Computed values

crystal, space group, functional, remark, result
La4CoCu3, Pmm2, r2SCAN, -, ΔHf -0.1 eV per atom
K2O12Os3Ru, C2, r2SCAN, -, density of states at the Fermi energy including spin-orbit interaction 0.29 per eV per atom; cohesive energy with SOC 4.94 eV per atom
BaOSc2Sn2, P4/mmm, r2SCAN, -, density of states at the Fermi energy including spin-orbit interaction 0.31 per eV per atom
NiSeO2, P1, r2SCAN+U, -, spacing between the uppermost valence band and the next one of like spin 0.50 eV
CeMgNa2Te4, P2/m, r2SCAN+rVV10, -, energy offset between the first and second valence bands 0.02 eV
AuCo5La12, C2/m, r2SCAN, -, computed Eg (with SOC) 0.00 eV
Rh2CoAl, P4/mmm, r2SCAN, -, ⟨V_Bader⟩(Rh) 18.4 Å3; ⟨V_Bader⟩(Co) 10.5 Å3; ⟨V_Bader⟩(Al) 4.8 Å3
WFe4Pt, F-43m, r2SCAN, -, Drude plasma energy ħΩ_p 3.65 eV; r.m.s. Fermi speed 3.11 ×10⁵ m/s; figure of merit ρ0λ 12.0 ×10⁻¹⁶ Ω m²; spin polarisation of the current 4 %
Ag4GaMg3, I4/mmm, r2SCAN, -, electron occupation of the 4d subshell per silver atom 9.9; mean energy of the filled silver 4d states measured from the Fermi level -5.53 eV; electron occupation of the 4s subshell per gallium atom 1.5; mean energy of the filled gallium 4s states measured from the Fermi level -6.57 eV; electron occupation of the 4p subshell per gallium atom 3.2; mean energy of the filled gallium 4p states measured from the Fermi level -3.14 eV
AsRhSe, Pca21, r2SCAN, -, "electron DOS effective mass 1.2 m₀; 300 K effective density of conduction-band states NC 3.2e+19 cm⁻³; energy distance from the lowest conduction band to the next 0.00 eV; effective mass of a hole (m*h) 0.46 m₀; m*_DOS,h 1.9 m₀; effective valence band density of states (300 K) 6.3e+19 cm⁻³"
B4Bi2Cu5O14, P-1, r2SCAN shifted to the HSE06 gap, -, "E_onset (direct absorption, α = 1/μm) 3.69 eV; computed excess of the optical onset over the energy gap 0.04 eV; E_onset (direct absorption, α = 10/μm) 3.83 eV; direct optical absorption coefficient α at λ = 589 nm 0.00 per μm; limiting efficiency of a 0.5-micrometre-thick solar cell based on the direct absorption spectrum 0.6 %"
HfTiSnC, P-3m1, r2SCAN, -, electron occupation of the 5d subshell per hafnium atom 3.0; electron occupation of the 3d subshell per titanium atom 2.8; mean energy of the filled titanium 3d states measured from the Fermi level -2.48 eV; electron occupation of the 5s subshell per tin atom 1.4; mean energy of the filled tin 5s states measured from the Fermi level -7.80 eV; electron occupation of the 5p subshell per tin atom 2.8
AmKSe4Si, P21, r2SCAN+rVV10 shifted to the HSE06 gap, -, "refractive index along the b axis at 589 nm 2.21; n (λ = 589 nm, E at 30° to a) 2.28; RI at 589 nm (47° from the c axis) 2.31"
Br2Cu3F6Ti, C2/m, r2SCAN+U, -, shortest Ti–F distance 1.84 Å; shortest Cu–F distance 1.94 Å; shortest Cu–Br distance 2.28 Å
AuF6Ge, P-1, r2SCAN+rVV10, -, ratio of bulk modulus to shear modulus 2.46; compressional wave velocity 2.94 km s⁻¹; transverse sound velocity 1.51 km s⁻¹; average speed of sound 1.69 km s⁻¹; Debye temperature (ΘD) 215 K; lower limit of lattice thermal conductivity 0.60 W/(m·K)
C8H8N2Br2, C2/m, r2SCAN+rVV10, -, computed minimum vertical gap between the valence and conduction bands 4.15 eV
AgMnPd2, I4/mmm, r2SCAN, -, shortest Mn–Pd distance 2.76 Å; shortest Pd–Ag distance 2.76 Å
BaS3Te, Pnma, r2SCAN+rVV10, -, main component Vzz of the EFG tensor at Ba -2.72 ×10²¹ V/m²; Ba quadrupolar asymmetry parameter ηQ 0.02; Ba quadrupolar coupling constant CQ (absolute value) 15.5 MHz; position of the highest-frequency peak in the barium NQR spectrum 7.75 MHz; main component Vzz of the EFG tensor at Te -34.9 ×10²¹ V/m²; Te quadrupolar asymmetry parameter ηQ 0.05
AgNa2O4Pd, P2/m, r2SCAN shifted to the HSE06 gap, -, "refractive index in the long-wavelength limit 2.57; optical dielectric constant 6.62; real refractive index (589 nm) 4.34; zero-frequency electronic birefringence Δn(0) 0.655; birefringence Δn at 589 nm 3.725; E_onset (direct absorption, α = 1/μm) 1.94 eV"
ordered Sr0.5Ca0.5PdIn2, Amm2, r2SCAN, -, reflectivity (450 nm) 53 %; reflectivity (550 nm) 52 %; reflectivity (633 nm) 53 %; reflectivity (650 nm) 54 %
Ga3HfIr2NiZr2, Amm2, r2SCAN, -, N(EF) 0.36 per eV per atom
AlBaPrSe4, P21/m, r2SCAN+rVV10, 4f levels left out, computed VBM–CBM gap 1.6 eV
Y12Co6Ag, Im-3, r2SCAN + spin-orbit coupling, -, m_orb(Y) for M ∥ a -0.004 μ_B; m_orb(Co) for M ∥ a 0.042 μ_B; m_orb(Ag) for M ∥ a -0.011 μ_B
CoFeGe4, Cmmm, r2SCAN, -, Im ε_inter at ħω = 0.5 eV 5.8; Im ε_inter at ħω = 0.75 eV 3.2; Im ε_inter at ħω = 1 eV 3.4; Im ε_inter at ħω = 1.25 eV 4.7; Im ε_inter at ħω = 1.5 eV 9.0; Im ε_inter at ħω = 2 eV 12
AgClO2Sr2, R-3m, r2SCAN + spin-orbit coupling, -, magnitude of the valence-band spin splitting 0.00 meV; valence-band spin-splitting coefficient α 0.00 eV Å; conduction-band spin splitting 0.00 meV; coefficient α of the linear-in-k spin splitting in the conduction band 0.00 eV Å
Pd3PtS4, P42/m, r2SCAN, -, hole effective mass mh* in the (001) plane 7.1 m₀; hole effective mass along the c axis 0.34 m₀
As2CuY, P4/nmm, r2SCAN, -, 400–700 nm absorption cross section per volume of a sphere in water in the small-particle limit 16 μm²/μm³; 700–1350 nm absorption cross section per volume of a sphere in water in the small-particle limit 6.1 μm²/μm³
Au6GeMg, I4/mmm, r2SCAN, -, mean interband ε″ (800–2500 nm) 46
La2InGa2, C2/m, r2SCAN, -, main component Vzz of the EFG tensor at In -5.55 ×10²¹ V/m²; In quadrupolar asymmetry parameter ηQ 0.28; In quadrupolar coupling constant CQ (absolute value) 104 MHz; position of the highest-frequency peak in the indium NQR spectrum 17.1 MHz
C17H12BrF5N2, P1, r2SCAN + spin-orbit coupling, -, spin-orbit split-off energy 0.40 eV; magnitude of the valence-band spin splitting 18 meV; valence-band spin-splitting coefficient α 0.09 eV Å; conduction-band spin splitting 1 meV
Co4Ni3Pt, Pmma, r2SCAN, -, electron occupation of the 3d subshell per cobalt atom 7.7; mean energy of the filled cobalt 3d states measured from the Fermi level -3.03 eV; electron occupation of the 3d subshell per nickel atom 8.8; mean energy of the filled nickel 3d states measured from the Fermi level -2.36 eV; electron occupation of the 5d subshell per platinum atom 9.0; mean energy of the filled platinum 5d states measured from the Fermi level -4.35 eV
Cu2F6NiTl2, C2/m, r2SCAN+U shifted to the HSE06 gap, -, "E_onset (direct absorption, α = 1/μm) 3.30 eV; computed excess of the optical onset over the energy gap 0.26 eV; E_onset (direct absorption, α = 10/μm) 4.03 eV; direct optical absorption coefficient α at λ = 589 nm 0.00 per μm; limiting efficiency of a 0.5-micrometre-thick solar cell based on the direct absorption spectrum 2.1 %"